Simulation summary

Calculations on a nickel substitutional on titanium in anatase (titania) (charge +1, spin 1/2, about Cs symmetry, nucleus: O with 1 Ni at 1.88 Å and 2 Ti at 1.96 to 1.99 Å, 2.6 Å from the atom with the most spin, mean of 2 alike) with HSE (remark: a lower, rearranged state exists) yield a net p spin on the atom (in its PAW sphere) of 0.027 electrons. Calculations on Si2Cl6 adsorbed on fluorinated β-Ga2O3(010), with 2.9 terminal F and 8.7 bridging F per nm² (coverage 0.73 per nm², intact) with r²SCAN+rVV10 (remark: the surface is metastable, as it has a lower form) yield a net Bader charge on the adsorbate of 0.27 e and a vacuum level shift on adsorption of -0.27 eV. With r²SCAN+rVV10, we obtain for the band of the symmetric N-H stretch of NH2 bonded to Si (one mode per cell) at the reacting site after the step N-H* + HfBr4 → N-HfBr3* + HBr on (0001) face of beta-Si3N4 carrying 6.0 NH2 sites and 6.0 NH sites per nm² (lateral cell size 1.5 nm²) (remark: not checked against measurements; the product may have lower forms) an infrared intensity (per cell, field normal to the surface) of 2.2 km/mol. Calculations on the band of the bend of GeH bonded to three Ge (4 modes per cell) at the reacting site after the step B2H6(g) → BH3* + BH3(g) (at two bonded surface atoms (bare Ge and bare Ge)) on otherwise H-covered Ge(110) (1.4 nm² cell) with r²SCAN+rVV10 (remark: the product may have lower forms) yield a harmonic wavenumber (intensity-weighted mean) of 578 cm-1 and a harmonic wavenumber with D in place of H of 414 cm-1. Calculations on the gas-phase insertion NbH3Cp2 + SiF2 → NbH2(SiHF2)Cp2 with ωB97X-D3(BJ) yield a Nb-H distance (broken bond, in the product) of 3.45 Å, a Nb-H Mayer bond order (broken bond, in the product) of 0.00, a Nb-Si distance (new bond in the product) of 2.50 Å, a Nb-Si Mayer bond order (new bond in the product) of 0.90, a Si-H distance (new bond in the product) of 1.49 Å and a Si-H Mayer bond order (new bond in the product) of 0.93. Calculations on one Cl atom on free-standing monolayer h-BN with a four-vacancy pore of one removed N and its three neighbours, its 6 rim atoms exchanged for O with RPBE-D3(0) on r²SCAN+rVV10 geometries (remark: r2SCAN+rVV10 missed the one such barrier measured; a trap on the path costs more to leave; the atom probably desorbs more easily than it passes; partly strain, at r2SCAN+rVV10's lattice constant) yield a barrier to pass through the sheet from where it lands of 1.47 eV. Calculations on selenium at a substitutional site neighboring arsenic at a substitutional site in diamond cubic silicon (lowest-energy configuration for each charge state) with DD-r²SCAN yield a lowest principal value of the elastic dipole (positive if it expands the crystal) (charge +1, Fermi level at the valence band top) of 0.8 eV, a middle principal value of the elastic dipole (positive if it expands the crystal) (charge +1, Fermi level at the valence band top) of 0.8 eV and a highest principal value of the elastic dipole (positive if it expands the crystal) (charge +1, Fermi level at the valence band top) of 14.9 eV. With rev-vdW-DF2, we obtain for gaseous AlC4Cl2H10N in the saturated vapor over solid Al2(NHtBu)2Cl4 (P21/c molecular solid, 2 f.u. in each primitive cell, hypothetical packing borrowed from the analogous gallium compound) (remark: this method missed its lab check on differences between like compounds; melting and decomposition are ignored; this method overstates metal-organics' vapor pressures, on average over tenfold; a very soft mode may overstate the entropy and pressure; this functional's sublimation energies depend on the pseudopotentials) a mole fraction (at the temperature where the vapor pressure is 1 Torr) of 3.2e-10. Calculations on gaseous Hf(OEt)3 (name: triethoxohafnium) with binary-encounter-Bethe (BEB) theory on G0W0 levels//ωB97X-D3(BJ) (remark: not checked against measurements) yield a total electron-impact ionization cross section at 8 eV of 0.512 Å², a total electron-impact ionization cross section at 10 eV of 0.985 Å², a total electron-impact ionization cross section at 12 eV of 2.18 Å², a total electron-impact ionization cross section at 15 eV of 4.89 Å², a total electron-impact ionization cross section at 20 eV of 10.9 Å² and a total electron-impact ionization cross section at 30 eV of 19.6 Å². With harmonic transition-state theory on rev-vdW-DF2, we obtain for the dissociation of adsorbed AlClF into adsorbed AlCl and F on the Al/Ru-terminated RuAl(110) surface (remark: this method missed its lab check on barriers) a log10 of the forward rate constant in s⁻¹ (200 °C) of 6.4, a log10 of the forward rate constant in s⁻¹ (300 °C) of 7.5, a log10 of the forward rate constant in s⁻¹ (400 °C) of 8.3 and a log10 of the backward rate constant in s⁻¹ (300 °C, per site at unit coverages) of 12.4. Calculations on a sulfur substitutional on oxygen in wurtzite zinc(II) oxide (charge +1, spin 1/2, about C1 symmetry, nucleus: Zn with 3 O at 1.95 to 1.96 Å and 1 S at 2.27 Å, 2.27 Å from the atom with the most spin) with HSE (remark: this charge is never the stable one; not fully relaxed; probably depends on the cell's size; sensitive to the k-mesh) yield a quadrupole coupling eQVzz/h of ⁶⁷Zn of 15.4 MHz, a field-gradient asymmetry η of 0.34, a net spin on the atom (in its Voronoi cell) of 0.004 electrons, a net s spin on the atom (in its PAW sphere) of -0.003 electrons, a net p spin on the atom (in its PAW sphere) of -0.002 electrons and a net d spin on the atom (in its PAW sphere) of 0.009 electrons. With r²SCAN, we obtain for a Ga atom (bonded to 4 O; 3.88 Å from the defect) at an O vacancy (charge 0; the missing O was bonded to 1 In and 2 Ga; nearest metals Ga at 1.6 Å, In at 1.7 Å, Ga at 2.2 Å, Zn at 2.9 Å and In at 3.1 Å) in amorphous In-Ga-Zn oxide (In:Ga:Zn = 2:3:1) (remark: such values missed their lab check; a learned potential made the glass) a quadrupole coupling C_Q of ⁷¹Ga of -23.8 MHz and a field-gradient asymmetry η of 0.63. Calculations on an O atom (neighbours Ga at 1.85 Å (which has 4 O), Zn at 1.94 Å (4 O), Zn at 1.99 Å (4 O); 2.36 Å from the defect) at an O vacancy (charge +2; the missing O was bonded to 1 Ga and 2 Zn; nearest metals Zn at 2.0 Å, Zn at 2.7 Å, Ga at 2.7 Å, Zn at 2.8 Å and Zn at 3.0 Å) in a-Ga-Zn-O (cation ratio Ga:Zn = 1:5) (1 eV broadening, energies calibrated against the measured ZnO peak) with r²SCAN with half a core hole (remark: such values missed their lab check; a learned potential made the glass; includes a lasting rearrangement of the glass) yield an onset of the O K-edge absorption (where the cross-section reaches 0.25 Mb) of 531.43 eV, a centroid of the O K-edge absorption (over 528 to 548 eV) of 538.98 eV, a peak energy of the O K-edge absorption (1st of 3 peaks) of 534.5 eV, a peak energy of the O K-edge absorption (2nd of 3 peaks) of 536.4 eV and a peak energy of the O K-edge absorption (3rd of 3 peaks) of 540.7 eV. With r²SCAN+rVV10, we obtain for the reaction Al-O + HCl → Al-Cl + H-O of one molecule with one Al-O bond in a-Al3O3N (one 1.95 Å bond picked for low TS energy and forming Al–O–Al angles of 109° and 138°, with 4 O and 1 N on the attacked Al and 3 Al on the leaving O) (remark: this method missed its lab check on reaction energies; a learned potential made the glass; other bonds change too; the search is unsure in glasses with a metal; the molecule falls apart with no barrier) a reaction energy (from the free gas and the empty glass, negative if favourable) of 0.67 eV. Calculations on a Si atom (bonded to H and 3 Cl, and to Ta of the surface) of intact adsorbed SiHCl3 on bare cubic TaN(100), distorted (coverage 0.65 per nm²) with PBEsol ΔSCF on r²SCAN+rVV10 geometries (remark: not checked against measurements; the thin slab distorts; the surface is metastable, as it has a lower form; partly dissociated, with a bond stretched by over 18%; the slab is probably too thin, so it may be 0.4 eV off; at best metastable, as a reacted form is lower) yield a core-level Si 2p3/2 binding-energy shift (relative to Si bonded to H and 3 Cl in gaseous SiHCl3, after adding the adsorbate-free surface's work function) of -4.64 eV. Calculations on interstitial H in amorphous InGaZnO4 of low density (5.24 g/cm³) (mean over samples) with r²SCAN + transition-state theory (remark: a learned potential made the glass; the activation energy is too high, to judge by measurements) yield a log10 of the defect's diffusivity in cm²/s (at 100 °C, Fermi level at the conduction band minimum, with trapping at charge -1) of -17.5, a log10 of the defect's diffusivity in cm²/s (at 200 °C, Fermi level at the conduction band minimum, with trapping at charge -1) of -14.2, a log10 of the defect's diffusivity in cm²/s (at 300 °C, Fermi level at the conduction band minimum, with trapping at charge -1) of -12.1 and a log10 of the defect's diffusivity in cm²/s (at 400 °C, Fermi level at the conduction band minimum, with trapping at charge -1) of -10.7.